Computed values

crystal  system  functional  remark  Δ_rE for separately adsorbed species [eV]
*CHCCCHO → *CHCCCO + *H over Ir(100)  -  r²SCAN+rVV10//rev-vdW-DF2  not checked against measurements  -0.11
decomposition of surface-bound CH3CH2I to surface-bound CH2CH2I and H on Ru(0001) with 11.8 coadsorbed F atoms per nm²  slab area 1.02 × 10⁻¹⁴ cm² per cell  rev-vdW-DF2  not checked against measurements  1.68
reaction Al(N(CH3)2)2(hfac)* → Al(N(CH3)2)2* + hfac* on Al/Cu-terminated η2-CuAl(001) (axes b < c < a)  hfac: hexafluoroacetylacetonate  r²SCAN+rVV10//rev-vdW-DF2  this method puts whole depositions too far uphill  0.31
the reaction N2H4* → 2 NH2* on Rh(111) precovered with 1.9 (MeCp) per nm²  1.57 nm² cell  optB88-vdW//rev-vdW-DF2  not checked against measurements  -1.37
the reaction CH3OH* → CH2OH* + H* on Mo(321) precovered with 6.3 I per nm²  1.11 nm² cell  RPBE//rev-vdW-DF2  not checked against measurements  0.29
reaction Zr(CH3O)(MeCp)* → Zr(CH3O)* + (MeCp)* on Al-terminated D023-ZrAl3(110)  -  r²SCAN+rVV10//rev-vdW-DF2  this method puts whole depositions too far uphill  1.55
surface reaction AlH(CH3)2(ads) + RuCl4(ads) → AlH(CH3)2Cl(ads) + RuCl3(ads) on Al/Ru-terminated RuAl(110)  -  optB88-vdW//rev-vdW-DF2  this method puts whole depositions too far uphill  0.87
*CH3C(CH3)N → *CH3C(CH2)N + *H on NiAl(100) (Al-terminated)  -  optB88-vdW//rev-vdW-DF2  not checked against measurements  -0.49